MACE-MPA-0 (machine-learned potential) predicts that Nb2CoSi2 [Immm] has a bulk modulus of 209 GPa. DFT-HSE06 predicts that MnPd2PtO6 [Cmmm] has a volume of 11 Å³ per atom. DFT (LDA) gives Ba3BeN2O [P4/mmm] a volume of 20 Å³ per atom. optB88-vdW gives TlCdInI5Br [P1] a ΔH_mix relative to TlCdInBr6 (P312) and TlCdInI6 (P312) of -1.048 meV atom⁻¹.